Computed values

compound	symmetry	system	functional	remark	result
SnSb<sub>2</sub>O<sub>6</sub>	C2/c, monoclinic	under biaxial strain of -2.4% in the (001) plane	MACE-MPA-0 (machine-learned potential)	-	volume 13.2 Å^3/atom
PbGe<sub>14</sub>Si	P3m1, trigonal	P = 1 GPa	DFT (r2SCAN)	-	volume 23.3 Å^3/atom
Ni2Cu3	Immm	+2% biaxial strain in the (100) plane, other dimensions held	HISS	doubtful: the cells may be in different spin or electronic states, so their differences needn't come from the stated change	net spin moment 0.39 μB/atom
Zr<sub>6</sub>PdBi<sub>2</sub>	P-62m, hexagonal	-	DFT (PBEsol)	without LO-TO splitting	highest optical phonon frequency at Γ 206 cm^-1
HfNiSi<sub>3</sub>	P2/m, monoclinic	under biaxial strain of -1.6% in the (100) plane	DFT (r2SCAN)	-	cell parameter a 3.919 angstrom; b 3.706 angstrom; c-axis length 10.08 angstrom; ρ 7.414 g cm⁻³; mean nearest-neighbour (NN) spacing 2.291 angstrom; min. Ni–1NN distance 2.126 angstrom
Ti<sub>2</sub>WAl<sub>2</sub>	P4/mbm, tetragonal	-	vdW-DF2	-	E<sub>form</sub> -0.20 eV/atom
KAg<sub>2</sub>PCl<sub>6</sub>	R3, rhombohedral	under biaxial strain of +1% in the (0001) plane	WC	doubtful	directionally averaged hole effective mass (harmonic mean) 2.092 m_e
CdBe<sub>4</sub>S<sub>3</sub>Te<sub>2</sub>	Imm2, orthorhombic	-	hybrid DFT (HSE06)	-	calculated minimum vertical band gap 2.147 eV
WTiSiC3	P3m1	-	DFT (PBEsol)	without LO-TO splitting	highest optical phonon frequency at Γ 782 cm^-1
LiZnBN2	I-4m2	-	r2SCAN+rVV10	-	electron effective mass m* 0.43 m_e
indium gallium aluminum antimonide InGaAl2Sb4	P222	shear strain of +1.12% between the [010] and [100] directions	DFT (r2SCAN)	-	mean nearest-neighbour (NN) spacing 2.832 angstrom; min. Al–1NN distance 2.775 angstrom; maximum distance from Al to its first-shell neighbors 3.186 angstrom
SrIrCo	Imma, orthorhombic	-	AM05	-	electronic DOS in a window of about ±0.2 eV centered on the Fermi energy 1.321 states/eV per atom; spin polarization near E<sub>F</sub> -68.71 %; highest spin magnetic moment among all atomic sites 1.491 μB